First-principles data

aluminum (space group Fm-3m, No. 225), relaxed [111] tensile loading at a fixed hydrostatic pressure of −2 GPa, stress and strain measured from equilibrium at that pressure / DFT-r2SCAN / σ_true at 15% tensile strain: 9.65 GPa
Nb (space group Im-3m), in tension along [110], other stresses relaxed / DFT-r2SCAN (remark: the structure may change to another form before the highest stress; past the first instability in r2SCAN) / σ_true at 45% tensile strain: 27.8 GPa